compound & system & method & remark & result \\
\hline
gas-phase dissociation Ta(NtBu)(NMe2)⁻ → Ta(NMe2)⁻ + NtBu & - & ωB97M-V//ωB97X-D3(BJ) & not checked against measurements & dissociation energy D_0 6.28 eV \\
gas-phase reaction GeMe3(acac) → GeMe2(acac) + Me & acac: acetylacetonato & a collision-limit estimate on ωB97M(2)//PBE0-D3(BJ) & not checked against measurements & common logarithm of an upper bound on the high-pressure-limit rate constant in s⁻¹ at 200 °C -9.9; common logarithm of an upper bound on the high-pressure-limit rate constant in s⁻¹ at 300 °C -5.1; common logarithm of an upper bound on the high-pressure-limit rate constant in s⁻¹ at 400 °C -1.7 \\
Si$_{3}$N$_{4}$ & primary knock-on silicon atom, one simulation in a β-Si$_{3}$N$_{4}$-type supercell of 182 atoms at 0 K, atom bound to 4 N atoms given 56.3 eV of kinetic energy in the [-0.23 -0.31 0.54 1] direction, 41° off the direction of a bonded atom, along a line passing 0.8 Å from the N atom 3.8 Å further on & HSE06 on r2SCAN geometries & not checked against measurements; run without spin, though a magnetic state lies lower & E$_{stored}$ (relaxed defect configuration) 15.90 eV \\
Ir_i in amorphous Ni$_{50}$Ta$_{50}$ & optimized from starting points in the largest free-volume pockets, avg. over sites & RPBE on r2SCAN geometries & the same calculation in r2SCAN missed its lab check; a learned potential made the glass; single hops understate the barrier to diffusion & energy barrier of the most facile single hop 1.50 eV \\
β-Ga$_{2}$O$_{3}$ (C2/m) with 4.17% Mo occupancy of the Ga sublattice (N_Mo = 1.6×10²¹ cm⁻³) & neutral impurity under periodic boundary conditions, site surrounded by 6 O, cell held at the undoped r2SCAN lattice, without spin-orbit coupling & DFT (r2SCAN) & not checked against measurements & magnetic moment per dopant atom 3 μ_B; local magnetic moment of Mo 2.51 μ_B; moment carried by the atoms neighbouring molybdenum 0.12 μ_B \\
amorphous Al2O3 with 7.2 F per nm² & B atom (in BCl2; bonded to 2 Cl, and to O of the surface) of reacted BCl3 (split into BCl2 (on O) and Cl (on Al)), coverage 0.90 per nm² & r2SCAN ΔSCF on r2SCAN+rVV10 geometries & not checked against measurements; one small patch, and a learned potential made the glass; the surface is metastable, as it has a lower form; other products may be lower & boron 1s core-electron binding energy shift (ΔCEBE) from B bonded to 3 Cl in gaseous BCl$_{3}$ -0.72 eV; B 1s binding-energy shift excluding final-state relaxation, relative to B coordinated to 3 Cl in gaseous BCl$_{3}$ -0.21 eV; electronic relaxation part of the boron 1s XPS shift, referenced to B attached to 3 Cl in BCl$_{3}$ vapour -0.51 eV \\
low-density amorphous InGaZnO$_{4}$ (4.75 g/cm³) & Zn atom (bonded to 4 O at 1.93 to 2.10 Å), quenched, defect-free, sample ID 4 & HSE06 on r2SCAN geometries & such values missed their lab check; a learned potential made the glass; the sign means little, as η is near 1 & ⁶⁷Zn quadrupolar coupling constant C_Q 26.0 MHz \\
a-GaZnO (Ga:Zn = 1:1) & O atom (neighbours Ga at 1.86 Å (which has 4 O), Ga at 1.94 Å (3 O), Zn at 1.94 Å (4 O); 3.08 Å from the defect) at an O vacancy (charge 0; the missing O was bonded to 1 Ga and 2 Zn; nearest metals Ga at 1.4 Å, Zn at 1.6 Å, Zn at 2.2 Å, Ga at 3.1 Å and Ga at 3.5 Å) & HSE06 ΔSCF on r2SCAN geometries & not checked against measurements; a learned potential made the glass & O 1s XPS binding energy shift vs. the mean over O atoms in the defect-free film -0.09 eV \\
Si(100)-(2×1), with one H on each dimer atom & etch step H2O2(g) → H2O (near the surface, with no covalent bond to it) + O (on its neighbour Si and a further Si), with the surface's Si-Si parted (the first reaction of H2O2 near the Si-Si back bond of (*Ge)(*Si)(*SiH)SiH; Ge in place of one of the site's Si neighbours), 1.18 nm² cell & transition-state theory on RPBE//r2SCAN+rVV10 & r2SCAN+rVV10 missed its lab check on barriers; another bond may react more easily & log10 of the reaction rate per free site (s⁻¹) from the gas at 1 Torr and 25 °C -14.8; log10 of the reaction rate per free site (s⁻¹) from the gas at 1 Torr and 250 °C -7.5; log10 of the reaction rate per free site (s⁻¹) from the gas at 1 Torr and 600 °C -3.3 \\
gaseous Al(iPr)2⁺ & cation of: diisopropylaluminium & ωB97M-V//ωB97X-D3(BJ) & - & ground state multiplicity M 1 \\
compacted amorphous SiO$_{2}$ & one NH3 molecule, deepest energy well in a single cell, centered 2.89 Å from the closest atom of the undisturbed matrix, with a closest contact of 2.24 Å between H and O & PBE0-D3(BJ) on r2SCAN+rVV10 geometries & not checked against measurements; the glass is a bond-switching model & ΔE$_{sol}$ (free gas → dissolved state, negative if exothermic) -0.55 eV \\
freestanding Hf$_{0.5}$Zr$_{0.5}$O$_{2}$ membrane with (001) faces and 6 cation layers, derived from the tetragonal P42/nmc polymorph & indices in the a, b, c = 3.6, 3.6, 5.2 Å setting, Hf/Zr alternating plane by plane, after adsorption of 2 HCl per side per 26 Å² cell & one-shot HSE06 on r2SCAN+rVV10 orbitals and geometries & this method missed its lab check; sensitive to the arrangement of H; the k-mesh can miss a band edge & E$_{vac}$ − E$_{VBM}$(bulk) averaged over both surfaces 9.93 eV \\